{"compound": "TiMoMn4", "space_group": "F-43m, #216", "system": "neutral vacant Ti site, 24-atom cell, μi = μi(pure element)", "method": "PET-OMat-S (machine-learned potential)", "defect formation energy [eV]": 3.5}
{"compound": "GdSiO", "space_group": "C2/m, #12", "system": "neutral Gd interstitial, 24-atom cell, μi = μi(pure element)", "method": "r2SCAN meta-GGA", "defect formation energy [eV]": 4.8}
{"compound": "W3MoS2Se6", "space_group": "P-6m2, #187", "system": "neutral Mo interstitial, 36-atom cell, μi = μi(pure element)", "method": "r2SCAN+rVV10", "defect formation energy [eV]": 3.0}
{"compound": "Sc5Rh2Au", "space_group": "Fmmm", "system": "neutral Au vacancy, 32-atom cell, from the pure elements", "method": "PET-MAD-S 1.6 (machine-learned potential)", "remark": "doubtful: it relaxed to a cell whose proportions differ from the given one's by over 8%", "defect formation energy [eV]": 2.8}
{"compound": "MgLa9Sn2", "space_group": "P4/mmm", "system": "neutral Mg-on-Sn antisite, 24-atom cell, from the pure elements", "method": "PET-OMat-S (machine-learned potential)", "defect formation energy [eV]": 1.8}
{"compound": "BaMg4Ge3", "space_group": "P4/mmm, #123", "system": "neutral Mg on the Ge site (8-fold site), 32-atom cell, μi = μi(pure element)", "method": "optB86b-vdW", "remark": "doubtful: it includes the strain energy of another functional's geometry", "defect formation energy [eV]": 2.1}
{"compound": "CaAuAs", "space_group": "P63mc, #186", "system": "neutral As on the Au site, 24-atom cell, μi = μi(pure element)", "method": "PET-OMAD-S (machine-learned potential)", "defect formation energy [eV]": 1.3}
{"compound": "Mg4Ag3", "space_group": "R-3, #148", "system": "neutral vacant Mg site (next to 7 Ag and 7 Mg), silver-rich, 28 atoms/cell", "method": "DFT (PBEsol)", "remark": "doubtful", "defect formation energy [eV]": -0.1}